Computed values

GW (G0W0 from PBEsol) run on Tl2ZrF6 (space group P-3m1) finished: calculated band-gap energy = 7.45 eV
HSE06 run on MgCdSSe (space group P4/mmm), magnesium-site zinc (ZnMg), substituted fraction x = 1/8 finished: density of states N(E) averaged over approximately EF ± 0.4 eV = 0.020 states/eV per atom
WC run on delta-Al3Ni2 (space group P-3m1), Sc substituting for Al (6-fold site), 1 in 18 (remark: doubtful: it includes the strain energy of another functional's geometry) finished: substitutional energy = 0.69 eV
r2SCAN run on ZrAuGa (space group P-6m2) finished: unit-cell edge length a = 4.344 Å, lattice constant c = 6.794 Å, mass per unit volume = 10.71 g/cm^3, average nearest-neighbor distance = 2.671 Å, shortest nearest-neighbor distance = 2.562 Å
PBEsol run on Cs2LuAgF6 (space group Fm-3m), (110) slab, 12.9 Å thick film finished: ionization potential (IP) = 5.83 eV
HSE06 run on Ga3SiCN3 (space group Pm), neutral carbon monovacancy (VC), 32 atoms per supercell finished: average outward breathing displacement of the defect's nearest neighbours = -0.046 Å, largest host-atom relaxation distance = 0.169 Å
SOGGA run on Fe9PtNi2 (space group P4/mmm), iron-site copper (CuFe) (next to 8 Fe), substituted fraction x = 1/18 (remark: doubtful: it includes the strain energy of another functional's geometry) finished: substitutional energy = 0.41 eV
r2SCAN run on Cs2ZnF5 (space group P4/mmm) finished: unit-cell edge length a = 6.421 Å, lattice constant c = 4.125 Å, mass per unit volume = 4.160 g/cm^3, average nearest-neighbor distance = 2.221 Å, mean nearest-neighbor distance dNN(F) = 1.937 Å
PET-OMat-S (machine-learned potential) run on Hf4Ti2Si3Ge (space group Amm2) finished: S-wave velocity of the polycrystalline material = 3.030 km/s, Debye temperature ΘD from the average sound velocity = 386.2 K
PBEsol run on ZrTiCo2Ni2Zn2 (space group P-4m2) finished: atomic volume = 12.6 Å3/atom
HSE06 run on SrRhGa3 (space group I4mm) finished: density of states N(E) averaged over approximately EF ± 0.2 eV = 0.444 states/eV per atom
HSE06@PBE run on ordered In0.5Al0.5Sb (space group R3m), (11-20) slab, 11.2 Å thick film finished: calculated smallest valence-to-conduction band gap at the same k-point = 1.240 eV
rev-vdW-DF2 run on TlAsS2 (space group P-1), sheet, 2 layers finished: calculated smallest valence-to-conduction band gap at the same k-point = 1.309 eV [lab value: bulk TlAsS2 (lorandite, P21/c): band gap = 1.8 eV]
mBEEF run on Ca3MgIn (space group Cmcm), (001) slab, 10.9 Å thick film (remark: doubtful: it includes the strain energy of another functional's geometry) finished: γ_surf = 0.60 J/m^2
r2SCAN+rVV10 run on Ta3RuSe8 (space group Cm), As substituting for Se (site 2 of 4), 1 in 16 finished: unit-cell edge length a = 6.816 Å, lattice parameter b = 25.27 Å, lattice constant c = 3.455 Å, ⟨d⟩ from the doped site to its 3 NNs = 2.571 Å, change in average atomic volume = -0.627 %
r2SCAN+SOC run on Pd5AgP (space group P4/mmm), silver-site platinum (PtAg), substituted fraction x = 1/4 (remark: doubtful: it includes the strain energy of another functional's geometry) finished: substitutional energy = 0.01 eV